Rb₄SbAsSn₂H₂ [Pm, #6] was studied in DFT-PBEsol, where its orientationally averaged effective hole mass (harmonic average) equals 0.344 m_0 and its mixing energy relative to Rb₂SbSnH and Rb₂AsSnH in the P21/m structure equals 5.045 meV per atom.
PdBaO₃ [C2/m, #12] was studied in mBJ (remark: doubtful), where its orientationally averaged effective hole mass (harmonic average) equals 3.015 m_0.
Zn₅SSe₂Te₂ [Cm, #8] was studied in DFT-PBEsol (remark: doubtful), where its orientationally averaged effective hole mass (harmonic average) equals 0.219 m_0.
Sn₂GeSSe₅ [Cm, #8] was studied in r2SCAN+rVV10 (remark: doubtful), where its orientationally averaged effective hole mass (harmonic average) equals 0.430 m_0.
Within optPBE-vdW, Ag₄Cl₂IBr [I-4, #82] is found to have an orientationally averaged effective hole mass (harmonic average) of 0.665 m_0 and a mixing energy relative to Ag₂ClBr and Ag₂ClI in the I-42d structure of -0.222 meV per atom.
Within mBJ, SnSiO4 [I41md] is found to have an orientationally averaged effective hole mass (harmonic average) of 1.652 m_0.
Within rVV10, a 2D sheet of PdN₂O₆ [P2₁/c, #14] (2-layer-thick film) is found to have an orientationally averaged effective hole mass (harmonic average) of 3.293 m_0.
Within DFT (LDA), a sheet of HfZr3S8 [P2/m] (2 layers) is found to have an orientationally averaged effective hole mass (harmonic average) of 0.249 m_0.
Within DFT-r2SCAN, LuScO3 [P63/mmc] is found to have an orientationally averaged effective hole mass (harmonic average) of 0.933 m_0.
Within rVV10, Sn₂HfS₄Se₂ [C2/m, #12] (remark: doubtful: the gap is so narrow that the bands may be inverted) is found to have an orientationally averaged effective hole mass (harmonic average) of 0.554 m_0.
Within DFT-PBEsol, YAlO3 [Imma] is found to have an orientationally averaged effective hole mass (harmonic average) of 0.984 m_0.
A 2D sheet of SnSSe [C2/c, #15] (2-layer-thick film) was studied in mBEEF, where its orientationally averaged effective hole mass (harmonic average) equals 0.602 m_0.
CdPb₃S₄ [Imm2, #44] was studied in optB88-vdW, where its orientationally averaged effective hole mass (harmonic average) equals 0.279 m_0.
CuCd₂MgO₄ [Cmmm, #65] was studied in DFT-PBEsol (remark: doubtful: the gap is so narrow that the bands may be inverted), where its orientationally averaged effective hole mass (harmonic average) equals 1.318 m_0.
Ag₃ICl₂Br₆ [C2/m, #12] was studied in DFT-r2SCAN, where its orientationally averaged effective hole mass (harmonic average) equals 1.102 m_0 and its mixing energy relative to AgIBr₂ and AgClBr₂ in the C2/m structure equals 4.276 meV per atom.
MgCaSrPSb [Cmc2₁, #36] was studied in DFT-r2SCAN, where its orientationally averaged effective hole mass (harmonic average) equals 0.487 m_0.
Within vdW-DF-cx, a 2D sheet of MgCaP₂Se₆ [R3, #146] (1-layer slab) is found to have an orientationally averaged effective hole mass (harmonic average) of 0.810 m_0.
VRbN₂ [I-42d, #122] was studied in DFT-HSE06 (remark: doubtful), where its orientationally averaged effective hole mass (harmonic average) equals 0.418 m_0.
BaBi2O4 [R-3m] was studied in TASK, where its orientationally averaged effective hole mass (harmonic average) equals 1.219 m_0.
Pb₂Cs₂IBr₅ [Cm, #8] was studied in DFT-PBEsol (remark: doubtful), where its orientationally averaged effective hole mass (harmonic average) equals 0.665 m_0.
Within rVV10, ZrSnPtS6 [Cm] is found to have an orientationally averaged effective hole mass (harmonic average) of 0.610 m_0, an isotropic shear modulus μ (Hill approximation) of 22.15 GPa, an aggregate Young's modulus Y (VRH) of 55.91 GPa and a Poisson's ratio (Voigt–Reuss–Hill average) of 0.262.
Within DFT (LDA), AlIn₂PAs₂ [I-4m2, #119] is found to have an orientationally averaged effective hole mass (harmonic average) of 0.085 m_0.
A 2D sheet of LuOBr [R-3m, #166] (1-layer slab) was studied in MS0, where its orientationally averaged effective hole mass (harmonic average) equals 1.641 m_0.
BiBaLi [P6₃/mmc, #194] was studied in mBEEF, where its orientationally averaged effective hole mass (harmonic average) equals 0.187 m_0.